DFT results

| Formula | Symmetry | Case | experiment | Theory | Result |
|---|---|---|---|---|---|
| h-boron nitride | P6_3/mmc | at 1 GPa | BN (hexagonal, P63/mmc) at ambient pressure: density = 2.25 g/cm³ (theoretical); BN (hexagonal, graphite type, P63/mmc) at ambient pressure: a = 2.51, c = 6.69 Å (298 K) | rev-vdW-DF2 | lattice parameter along the a axis 2.508 angstrom; lattice parameter c 6.390 angstrom; mass per unit volume 2.369 g cm⁻³; mean nearest-neighbour distance 1.448 angstrom; minimum distance from B to its nearest neighbors 1.448 angstrom; maximum first-shell B–neighbour separation r_max 1.448 angstrom |
| tetragonal CsAuI3 | I4/mmm | -1.2% equibiaxial strain in (100) | unstrained CsAuI3 (I4/mmm): band gap = 1.31 eV | HSE06@PBE | theoretical Eg (direct) 1.162 eV |